First-principles data

An O atom (bonded to 2 In and 2 Ga; to 1 In and 2 Ga without the defect; 3.20 Å from the defect) at an O vacancy (charge +2; the missing O was bonded to 1 In, 1 Ga and 1 Zn; nearest metals Ga at 2.2 Å, In at 2.3 Å, Zn at 2.3 Å, Zn at 2.7 Å and Zn at 3.2 Å) in amorphous InGaZnO4 (cooled at 3 K/ps) was studied in LAK on r2SCAN geometries (remark: such values missed their lab check; a learned potential made the glass; the sign means little, as η is near 1), where its ¹⁷O NMR quadrupolar coupling parameter C_Q equals 2.55 MHz.